Simulation summary

| Crystal | System | Theory | Remark | Result |
|---|---|---|---|---|
| In-Ga-O in the amorphous phase (In:Ga at. ratio 1:2) | Ga atom (with a share of the trapped electrons; neighbours O at 1.84, 1.89 and 1.94 Å; nearest metal In at 2.55 Å; 1.39 Å from the defect) at an O vacancy (charge 0; the missing O was bonded to 2 In and 1 Ga; nearest metals Ga at 1.4 Å, In at 2.1 Å, In at 2.5 Å, Ga at 2.9 Å and Ga at 3.3 Å) | HSE06 on r²SCAN geometries | such values missed their lab check; a learned potential made the glass | nuclear quadrupole coupling constant C_Q of ⁷¹Ga -20.4 MHz; EFG asymmetry parameter η 0.24 |
| 4H-SiC(0001)/Al2O3 interface structure | Al atom (bonded to 5 O at 1.88 to 2.05 Å; 4.1 Å from the defect's centre; 2.1 Å into the amorphous Al2O3 from the interface at the Si face (0001) of 4H-SiC) at interstitial H (charge +1; 4.0 Å into the amorphous Al2O3 from the interface at the Si face (0001) of 4H-SiC) in a stack | r²SCAN ΔSCF on HSE06 geometries | atoms' shifts narrowly missed their lab check; one small model of the interface; the frozen core made Al's shifts 12% off in test molecules | Al 2p chemical shift relative to the same atom in the absence of the defect 0.45 eV |